Calculated properties

| compound | symmetry | system | functional | remark | result |
|---|---|---|---|---|---|
| GaN:B (8.33 cat%), layered hexagonal structure with the layers fixed flat | - | pinned to the wurtzite polymorph's (0001) surface mesh, biaxial in-plane strain of +1%, cation disorder from a single Ga44B4N48 SQS | GGA-PBEsol | the same calculation in HSE06 missed its lab check | calculated band gap (counting any defect levels) 2.06 eV |
| HBr-adsorbed anatase TiO2(101) (2.6 HBr/nm², initially bare) | - | reaction HBr(g) → HBr(surface, split or whole), in-plane supercell area: 1.16 nm2 | HSE06//r²SCAN+rVV10 | not checked against measurements | ΔE_r averaged over coverage from 0 to this value -0.97 eV; mean differential reaction energy over the coverage step from 1.7 per nm² to this coverage -0.97 eV |
| monoclinic HfO2(001) film with TaN(001) top and bottom electrodes | - | O atom (bonded to 3 Hf at 2.11 to 2.53 Å and 1 Ta at 2.23 Å; 2.2 Å into the monoclinic HfO2(001) from the electrode's outer plane) in a stack | PBEsol ΔSCF on r²SCAN geometries | atoms' shifts narrowly missed their lab check; one small model of the interface; the stack has a lower, rebuilt form; the oxide's binding energies are probably too high | O 1s binding energy relative to the Fermi level, calibrated to one measured line 531.97 eV |
| additional Cl atom in a-WN | - | in one cell, at the highest saddle of the easiest endless path, with nearby atoms W 2.18, N 2.28, W 2.41, W 2.68 Å away, without zero-point energy | RPBE on rescaled r²SCAN geometries | not checked against measurements; a most stable site has a host atom moved to another place, and a lower one may have been missed; for H in metallic glasses such barriers are mostly above the measured ones; a learned potential made the glass | activation energy for diffusion 4.19 eV |
| fluorinated β-Ga2O3(010), θ(F) = 11.6 nm⁻² | - | reaction Ga* + 3 F* + 3 HCl(g) → Ga vacancy + GaCl3(g) + 3 HF(g) at a top Ga atom (originally bonded to 3 F and 2 O), in-plane supercell area: 1.37 nm2 | r²SCAN+rVV10 | this method missed its lab check on which materials etch; the surface is metastable, as it has a lower form | overall reaction energy, normalised to the number of atoms removed 3.83 eV |
| trigonal V2N (divanadium nitride) | P-31m | vacancy-assisted copper migration, replacing vanadium, with a vanadium-site vacancy as its partner | r²SCAN | - | QTAIM charge of Cu in the ground-state configuration 0.28 e; local magnetic moment on Cu in the most stable configuration 0.0 Bohr magnetons; relaxation volume Ω_rel of the lowest-energy state -2.8 Å³; shortest Cu-N distance in the lowest-energy state 1.95 Å |
| gaseous BH2(OiPr) | - | name: isopropoxyborane | B2GP-PLYP-D3(BJ)//ωB97X-D3(BJ) | not checked against measurements | first vertical ionization energy 11.16 eV; adiabatic ionization potential 10.04 eV |
| gaseous RhOF2 | - | name: difluorooxorhodium | binary-encounter-Bethe (BEB) theory on Hartree-Fock orbitals with an ωB97M-V threshold | not checked against measurements; Hartree-Fock's electronic state may differ from DFT's | total electron ionization (EI) cross-section maximum 7.08 Å²; electron energy at the ionization cross section maximum 114 eV |
| the gas-phase dissociation YH3 → YH2 + H | - | - | r²SCAN-D4//ωB97X-D3(BJ) | not checked against measurements | bond dissociation energy at 0 K 2.93 eV |
| bare Mo(110) versus amorphous SiO2 with 4.1 OH per nm² | - | initial uptake of MoCl5 after the inhibitor acetone (100 Pa; a full layer wherever it stays), precursor at 10 Pa | transition-state theory on rev-vdW-DF2//r²SCAN+rVV10 (no better than guessing on published processes) | this method missed its lab check on sticking probabilities; first steps on ideal surfaces, not a film's selectivity; one patch of a glass that a learned potential made; the limits are for a further step that takes 1 s or no time; the slab has a lower form; this approach missed its lab check on selectivity; uptake on Mo(110) is rough; uptake on SiO2 may be too low | lower limit of log10 r_uptake(Mo(110)) − log10 r_uptake(SiO2) at 250 °C -4.0; lower limit of log10 r_uptake(Mo(110)) − log10 r_uptake(SiO2) at 400 °C -6.2; lower limit of log10 r_uptake(Mo(110)) − log10 r_uptake(SiO2) at 550 °C -7.5; maximum log10 ratio of uptake rates, Mo(110) over SiO2, at 250 °C (upper bound) 2.0; maximum log10 ratio of uptake rates, Mo(110) over SiO2, at 400 °C (upper bound) 2.5; maximum log10 ratio of uptake rates, Mo(110) over SiO2, at 550 °C (upper bound) 2.8 |
| one Sb atom on suspended graphene containing a single C vacancy | - | - | HSE06+rVV10 on r²SCAN+rVV10 geometries | not checked against measurements | through-plane migration barrier across the sheet from the landing site 5.58 eV |
| bare rutile SnO2(110) | - | reaction HfCl4 → HfCl3* + Cl* (dissociative adsorption), 1.29 nm² cell | rev-vdW-DF2//r²SCAN+rVV10 | r2SCAN+rVV10 missed its lab check on barriers; sensitive to the slab's thickness; the saddle may be that of another motion | surface reaction barrier from the adsorbed reactant, E_act 0.39 eV; transition-state energy relative to the separated reactants -2.26 eV; reverse reaction barrier 1.22 eV |